First-principles data

According to rev-vdW-DF2 on r²SCAN+rVV10 geometries, one NH3 molecule in hydrogenated amorphous SiC with 42 atomic percent hydrogen (simulated as Si40C44H60) (at the bottleneck of one simulation cell, in a ring of 9 Si and 9 C, centered 1.17 Å from the nearest atom of the unperturbed glass, shortest contact H–H 1.51 Å) (remark: not checked against measurements; the glass is a bond-switching model; a lower path may be missing) has a barrier to permeation (highest point of the easiest path through the glass, relative to the free gas) of 1.74 eV and a barrier to diffusion (highest point of the easiest path through the glass, relative to the lowest site) of 1.93 eV.
According to r²SCAN+rVV10, one Kr atom in amorphous-phase Si3N4 (at the bottleneck found in one amorphous cell, encircled by 5 Si and 5 N atoms, centered 1.68 Å from the closest unperturbed network atom, Kr and Si making the closest contact at 2.39 Å) (remark: not checked against measurements; a learned potential made the glass; bonds of the glass change; a lower path may be missing) has a barrier to permeation (highest point of the easiest path through the glass, relative to the free gas) of 8.85 eV, a barrier to diffusion (highest point of the easiest path through the glass, relative to the lowest site) of 7.18 eV and a zero-point correction to the barrier to permeation of 0.03 eV.
According to PBE0-D3(BJ) on r²SCAN+rVV10 geometries, one Ne atom in carbon-bridged OSG (SiCOH) with bridging CH2:O = 1:3 (model Si32C16O48H32) (single-cell bottleneck, center-to-nearest-atom distance 1.85 Å in the pristine glass, closest approach 2.07 Å between Ne and H) (remark: not checked against measurements; the glass is a bond-switching model) has a barrier to permeation (highest point of the easiest path through the glass, relative to the free gas) of 0.11 eV and a barrier to diffusion (highest point of the easiest path through the glass, relative to the lowest site) of 0.15 eV.
According to PBE0-D3(BJ) on r²SCAN+rVV10 geometries, one NH3 molecule in amorphous SiO2 (OH/Si = 1/6, modeled as Si36O75H6) (bottleneck geometry for a single cell: centre to nearest atom of the empty glass 2.21 Å, ring composition 10 Si and 10 O, shortest guest–glass separation H···O 2.02 Å) (remark: not checked against measurements; the glass is a bond-switching model; a lower path may be missing) has a barrier to permeation (highest point of the easiest path through the glass, relative to the free gas) of 0.40 eV and a barrier to diffusion (highest point of the easiest path through the glass, relative to the lowest site) of 1.27 eV.
According to r²SCAN on r²SCAN+rVV10 geometries, one H2 molecule in amorphous fluorinated silicon oxide (SiOF) with 7 at.% fluorine (simulation cell Si36F8O68) (bottleneck geometry for a single cell: centre to nearest atom of the empty glass 2.19 Å, ring composition 11 Si and 11 O, shortest guest–glass separation H···O 2.29 Å) (remark: not checked against measurements; the glass is a bond-switching model) has a barrier to permeation (highest point of the easiest path through the glass, relative to the free gas) of 0.28 eV and a barrier to diffusion (highest point of the easiest path through the glass, relative to the lowest site) of 0.32 eV.
At the rev-vdW-DF2 on r²SCAN+rVV10 geometries level, one N2 molecule in OSG (SiCOH) with one methyl group per Si atom (modeled as Si22C22O33H66) (single-cell bottleneck, center-to-nearest-atom distance 1.55 Å in the pristine glass, closest approach 2.46 Å between N and H) (remark: not checked against measurements; the glass is a bond-switching model; what the saddle joins is unconfirmed; the top is approximate, as no saddle converged) shows a barrier to permeation (highest point of the easiest path through the glass, relative to the free gas) of 0.27 eV and a barrier to diffusion (highest point of the easiest path through the glass, relative to the lowest site) of 0.41 eV.
At the rev-vdW-DF2 on r²SCAN+rVV10 geometries level, one H2O molecule in a-SiO2 (normal density, bond-switching model) (remark: not checked against measurements; the glass is a bond-switching model; in some cells a lower path may be missing) shows a barrier to permeation (highest point of the easiest path through the glass, relative to the free gas, median over 5 cells) of 0.22 eV and a barrier to diffusion (highest point of the easiest path through the glass, relative to the lowest site, median over 5 cells) of 0.70 eV.
According to r²SCAN+rVV10, one NH3 molecule in P-doped amorphous SiO2 (PSG) with eight Si atoms for every P atom (simulation cell Si32P4O74) (bottleneck geometry for a single cell: centre to nearest atom of the empty glass 1.89 Å, ring composition 8 Si and 8 O, shortest guest–glass separation H···O 1.95 Å) (remark: not checked against measurements; the glass is a bond-switching model; a lower path may be missing) has a barrier to permeation (highest point of the easiest path through the glass, relative to the free gas) of 0.51 eV, a barrier to diffusion (highest point of the easiest path through the glass, relative to the lowest site) of 1.29 eV and a zero-point correction to the barrier to permeation of 0.14 eV.
According to PBE0-D3(BJ) on r²SCAN+rVV10 geometries, one He atom in hydrogenated amorphous silicon nitride (a-SiN:H, 20 at.% H, Si44N62H26 supercell) (remark: not checked against measurements; the glass is a bond-switching model) has a barrier to permeation (highest point of the easiest path through the glass, relative to the free gas, median over 5 cells) of 0.65 eV and a barrier to diffusion (highest point of the easiest path through the glass, relative to the lowest site, median over 5 cells) of 0.61 eV.
At the r²SCAN on r²SCAN+rVV10 geometries level, one CO2 molecule in amorphous hydrogenated silicon carbonitride (a-SiCN:H) containing 39 at.% hydrogen (Si36N22C28H54 model) (migration bottleneck in a single cell, within a ring of 12 Si, 5 C and 7 N, nearest atom of the unperturbed glass 1.79 Å from the center, O–H the shortest contact at 1.99 Å) (remark: not checked against measurements; the glass is a bond-switching model; for the intact gas, which may also react with the glass) shows a barrier to permeation (highest point of the easiest path through the glass, relative to the free gas) of 1.47 eV and a barrier to diffusion (highest point of the easiest path through the glass, relative to the lowest site) of 1.74 eV.
At the r²SCAN+rVV10 level, one Ne atom in amorphous-phase TiO2 (bottleneck geometry for a single cell: centre to nearest atom of the empty glass 0.99 Å, ring composition 4 Ti and 4 O, shortest guest–glass separation Ne···O 2.19 Å) (remark: not checked against measurements; a learned potential made the glass; bonds of the glass change) shows a barrier to permeation (highest point of the easiest path through the glass, relative to the free gas) of 2.37 eV, a barrier to diffusion (highest point of the easiest path through the glass, relative to the lowest site) of 2.26 eV and a zero-point correction to the barrier to permeation of 0.04 eV.
According to r²SCAN+rVV10, one HF molecule in borophosphosilicate glass with a 3:2:14 molar ratio of boron to phosphorus to silicon (model composition Si28B6P4O75) (at the diffusion bottleneck of one supercell, ring containing 9 Si, 2 B, 2 P and 13 O, centred 2.33 Å from the nearest atom of the undistorted network, closest approach H···O 1.65 Å) (remark: not checked against measurements; the glass is a bond-switching model; for the intact gas, which may also react with the glass) has a barrier to permeation (highest point of the easiest path through the glass, relative to the free gas) of -0.21 eV, a barrier to diffusion (highest point of the easiest path through the glass, relative to the lowest site) of 0.69 eV and a zero-point correction to the barrier to permeation of 0.08 eV.
According to rev-vdW-DF2 on r²SCAN+rVV10 geometries, one NH3 molecule in H-containing amorphous SiOCN (11 at.% H, simulated as Si40O40N18C10H14) (at one cell's bottleneck, in a ring of 8 Si, 2 C, 1 N and 5 O atoms, centred 2.22 Å from the nearest atom of the undisturbed glass, closest contact H to N 1.91 Å) (remark: not checked against measurements; the glass is a bond-switching model) has a barrier to permeation (highest point of the easiest path through the glass, relative to the free gas) of 0.53 eV and a barrier to diffusion (highest point of the easiest path through the glass, relative to the lowest site) of 1.32 eV.
According to r²SCAN on r²SCAN+rVV10 geometries, one H2O molecule in porous OSG (SiCOH) network of composition Si27C18O45H54 with three Si atoms for every two methyl groups (at the bottleneck of one simulation cell, centered 1.65 Å from the nearest atom of the unperturbed glass, shortest guest–host contact H···H 2.36 Å) (remark: the same calculation in r2SCAN+rVV10 missed its lab check on average over such films; the glass is a bond-switching model; a lower path may be missing) has a barrier to permeation (highest point of the easiest path through the glass, relative to the free gas) of -0.13 eV and a barrier to diffusion (highest point of the easiest path through the glass, relative to the lowest site) of 0.18 eV.
At the rev-vdW-DF2 on r²SCAN+rVV10 geometries level, one CO2 molecule in hydrogen-free silicon oxycarbide glass with 9 atomic percent carbon (simulated as Si42C10O64) (bottleneck geometry for a single cell: centre to nearest atom of the empty glass 2.27 Å, ring composition 7 Si and 7 O, shortest guest–glass separation C···O 2.43 Å) (remark: not checked against measurements; the glass is a bond-switching model; for the intact gas, which may also react with the glass) shows a barrier to permeation (highest point of the easiest path through the glass, relative to the free gas) of 0.83 eV and a barrier to diffusion (highest point of the easiest path through the glass, relative to the lowest site) of 1.31 eV.
According to PBE0-D3(BJ) on r²SCAN+rVV10 geometries, one HCl molecule in amorphous-phase Si4O5N2 (closest guest–host pair H···O at 1.55 Å, in one cell's bottleneck, bounded by a ring of 7 Si, 3 N and 4 O and centred 2.14 Å from the nearest atom of the glass without the guest) (remark: not checked against measurements; a learned potential made the glass; for the intact gas, which may also react with the glass; a lower path may be missing; the top is approximate, as no saddle converged) has a barrier to permeation (highest point of the easiest path through the glass, relative to the free gas) of 2.68 eV and a barrier to diffusion (highest point of the easiest path through the glass, relative to the lowest site) of 2.86 eV.